Calculated properties

r2SCAN+rVV10 run on unsupported (112) nanosheet comprising 8 cationic layers of t-ZrO2 (P42/nmc), indexed with a = 3.6 Å, b = 3.6 Å, c = 5.2 Å, (1×2) surface cell, unpassivated (remark: not checked against measurements; it may have no barrier to the lower form; only metastable; the k-mesh can miss a band edge) finished: electron affinity (from the bulk band edge, face with the higher vacuum level) = 2.45 eV, electron affinity (from the bulk band edge, face with the lower vacuum level) = 2.13 eV
HSE06 on r2SCAN+rVV10 geometries run on freestanding (-101)-oriented monoclinic Hf0.5Zr0.5O2 (P21/c) thin film with a thickness of 8 cation layers, Hf and Zr alternating plane by plane, 1 surface O swapped one-for-one for NH on each side of a cell of area 35 Å² (remark: not checked against measurements; sensitive to the arrangement of H; the k-mesh can miss a band edge) finished: electron affinity (from the bulk band edge, mean of both faces) = 1.68 eV
one-shot HSE06 on r2SCAN+rVV10 orbitals and geometries run on isolated slab with 5 metal-atom layers built from bulk ferroelectric Pca21 HfO2 in the (111) orientation, polar c axis, 4 NH substituting for O per face in a 45 Å² surface cell (remark: not checked against measurements; sensitive to the arrangement of H; the k-mesh can miss a band edge) finished: electron affinity (from the bulk band edge, polarization's positive face) = -0.68 eV, electron affinity (from the bulk band edge, polarization's negative face) = 0.93 eV